Calculated properties

silicon carbide (SiC) [F4̄3m], recoiling C atom, 184-atom simulation box at 0 K, 4 bonded Si neighbours, impulse along [1 0.08 0.09] at 55° to the direction towards one of them, C atom 4.3 Å forward along the recoil axis and 0.5 Å off it by r2SCAN molecular dynamics → peak kinetic energy of the most energetic secondary recoil for a primary recoil of 11.9 eV 2.0 eV, peak kinetic energy of the most energetic secondary recoil for a primary recoil of 14.3 eV 2.0 eV, peak kinetic energy of the most energetic secondary recoil for a primary recoil of 17.2 eV 2.8 eV, peak kinetic energy of the most energetic secondary recoil for a primary recoil of 20.6 eV 1.7 eV, peak kinetic energy of the most energetic secondary recoil for a primary recoil of 22.6 eV 2.2 eV, peak kinetic energy of the most energetic secondary recoil for a primary recoil of 24.8 eV 2.7 eV
hafnia (HfO₂), recoiling O atom, monoclinic baddeleyite structure, axes a < b < c, β = 99°, bonded to 3 Hf, 192-atom cell at 0 K, kicked about 3° off the line of one of its bonds, away from that neighbour, 33° from pointing at a bonded neighbour, 112° from the c axis, on a line that passes 1.0 Å from the O atom 2.3 Å ahead by r2SCAN molecular dynamics → peak kinetic energy of the most energetic secondary recoil for a primary recoil of 11.9 eV 2.0 eV, peak kinetic energy of the most energetic secondary recoil for a primary recoil of 17.2 eV 2.2 eV, peak kinetic energy of the most energetic secondary recoil for a primary recoil of 24.8 eV 3.8 eV, peak kinetic energy of the most energetic secondary recoil for a primary recoil of 27.1 eV 4.4 eV, peak kinetic energy of the most energetic secondary recoil for a primary recoil of 29.7 eV 5.0 eV
silicon nitride (Si₃N₄), recoiling N atom, 182-atom β-Si₃N₄ cell at 0 K, struck atom outside the threefold axes with 3 bonds to Si, momentum directed along [-0.17 0.03 0.14 1], 56° from the direction of a bonded neighbour, Si atom at forward distance 1.0 Å and lateral offset 1.4 Å by r2SCAN molecular dynamics → peak kinetic energy of the most energetic secondary recoil for a primary recoil of 11.9 eV 1.5 eV, peak kinetic energy of the most energetic secondary recoil for a primary recoil of 14.3 eV 1.8 eV, peak kinetic energy of the most energetic secondary recoil for a primary recoil of 17.2 eV 1.3 eV, peak kinetic energy of the most energetic secondary recoil for a primary recoil of 18.8 eV 1.6 eV, peak kinetic energy of the most energetic secondary recoil for a primary recoil of 20.6 eV 1.2 eV
carbon (C) [Fd3̄m], recoiling C atom, primary knock-on atom with 4 bonds to carbon, 0 K simulation cell of 184 atoms, launched roughly 3° off [111] and 3° from head-on toward a bonded neighbor, launch line passing 0.1 Å from the carbon atom 1.5 Å ahead by r2SCAN molecular dynamics → peak kinetic energy of the most energetic secondary recoil for a primary recoil of 11.9 eV 5.1 eV, peak kinetic energy of the most energetic secondary recoil for a primary recoil of 17.2 eV 8.5 eV, peak kinetic energy of the most energetic secondary recoil for a primary recoil of 24.8 eV 13.8 eV, peak kinetic energy of the most energetic secondary recoil for a primary recoil of 29.7 eV 17.4 eV, peak kinetic energy of the most energetic secondary recoil for a primary recoil of 32.6 eV 19.8 eV, peak kinetic energy of the most energetic secondary recoil for a primary recoil of 35.7 eV 22.1 eV
silicon (Si) [Fd3̄m], recoiling Si atom, [-1 0.03 0.54] recoil in a 144-atom cell at 0 K, 4-fold Si coordination, launched 40° from the vector to a bonded neighbour, initial line of flight passing 1.1 Å from the Si atom 3.7 Å ahead by r2SCAN molecular dynamics → peak kinetic energy of the most energetic secondary recoil for a primary recoil of 6.91 eV 2.9 eV, peak kinetic energy of the most energetic secondary recoil for a primary recoil of 8.29 eV 2.4 eV, peak kinetic energy of the most energetic secondary recoil for a primary recoil of 9.95 eV 2.1 eV, peak kinetic energy of the most energetic secondary recoil for a primary recoil of 11.9 eV 2.4 eV, peak kinetic energy of the most energetic secondary recoil for a primary recoil of 14.3 eV 2.5 eV, peak kinetic energy of the most energetic secondary recoil for a primary recoil of 17.2 eV 3.5 eV
magnesium oxide (MgO) [Fm3̄m], recoiling Mg atom, [-1 -0.15 0.14] recoil in a 184-atom cell at 0 K, 6-fold O coordination, launched 12° from the vector to a bonded neighbour, initial line of flight passing 0.4 Å from the O atom 2.0 Å ahead by r2SCAN molecular dynamics → peak kinetic energy of the most energetic secondary recoil for a primary recoil of 11.9 eV 5.0 eV, peak kinetic energy of the most energetic secondary recoil for a primary recoil of 17.2 eV 8.0 eV, peak kinetic energy of the most energetic secondary recoil for a primary recoil of 24.8 eV 12.4 eV, peak kinetic energy of the most energetic secondary recoil for a primary recoil of 35.7 eV 18.7 eV, peak kinetic energy of the most energetic secondary recoil for a primary recoil of 42.8 eV 23.0 eV, peak kinetic energy of the most energetic secondary recoil for a primary recoil of 51.4 eV 27.7 eV
germanium (Ge) [Fd3̄m], recoiling Ge atom, primary knock-on atom with 4 bonds to germanium, 0 K simulation cell of 144 atoms, launched roughly 3° off [100] and 52° from head-on toward a bonded neighbor, launch line passing 1.9 Å from the germanium atom 1.5 Å ahead by r2SCAN molecular dynamics → peak kinetic energy of the most energetic secondary recoil for a primary recoil of 17.2 eV 2.8 eV
aluminum oxide (Al₂O₃), recoiling O atom, corundum, PKA CN = 4 (Al), N = 190 atoms, T = 0 K, impulse ~3° off [101̄0] and 39° off a PKA→ligand vector, impact parameter b = 0.2 Å for the O atom 2.9 Å ahead by r2SCAN molecular dynamics → peak kinetic energy of the most energetic secondary recoil for a primary recoil of 11.9 eV 1.4 eV, peak kinetic energy of the most energetic secondary recoil for a primary recoil of 14.3 eV 1.6 eV, peak kinetic energy of the most energetic secondary recoil for a primary recoil of 17.2 eV 2.4 eV, peak kinetic energy of the most energetic secondary recoil for a primary recoil of 20.6 eV 3.2 eV, peak kinetic energy of the most energetic secondary recoil for a primary recoil of 24.8 eV 3.4 eV, peak kinetic energy of the most energetic secondary recoil for a primary recoil of 29.7 eV 3.1 eV
GaAs [F-43m], recoiling As atom, bonded to 4 Ga, 144-atom cell at 0 K, kicked about 3° off [100], 52° from pointing at a bonded neighbour, on a line that passes 1.9 Å from the Ga atom 4.3 Å ahead by r2SCAN molecular dynamics → peak kinetic energy of the most energetic secondary recoil for a primary recoil of 6.91 eV 0.8 eV, peak kinetic energy of the most energetic secondary recoil for a primary recoil of 9.95 eV 1.4 eV, peak kinetic energy of the most energetic secondary recoil for a primary recoil of 11.9 eV 1.6 eV, peak kinetic energy of the most energetic secondary recoil for a primary recoil of 13.1 eV 0.9 eV, peak kinetic energy of the most energetic secondary recoil for a primary recoil of 14.3 eV 0.9 eV
SiGe [F4̄3m], recoiling Ge atom, 144-atom simulation box at 0 K, 4 bonded Si neighbours, impulse along [-0.08 -1 -0.75] at 33° to the direction towards one of them, Ge atom 3.9 Å forward along the recoil axis and 0.6 Å off it by r2SCAN molecular dynamics → peak kinetic energy of the most energetic secondary recoil for a primary recoil of 46.9 eV 13.4 eV, peak kinetic energy of the most energetic secondary recoil for a primary recoil of 51.4 eV 15.5 eV
aluminum nitride (AlN) [P6₃mc], recoiling N atom, wurtzite, PKA bonded to 4 Al, 192-atom supercell at 0 K, recoil direction [-0.79 -0.21 1 -0.34], 40° from the direction to a bonded neighbor, impact parameter 1.2 Å with the Al atom 1.5 Å ahead by r2SCAN molecular dynamics → peak kinetic energy of the most energetic secondary recoil for a primary recoil of 11.9 eV 1.9 eV, peak kinetic energy of the most energetic secondary recoil for a primary recoil of 14.3 eV 2.2 eV, peak kinetic energy of the most energetic secondary recoil for a primary recoil of 17.2 eV 2.4 eV, peak kinetic energy of the most energetic secondary recoil for a primary recoil of 20.6 eV 2.7 eV, peak kinetic energy of the most energetic secondary recoil for a primary recoil of 24.8 eV 3.0 eV, peak kinetic energy of the most energetic secondary recoil for a primary recoil of 27.1 eV 3.9 eV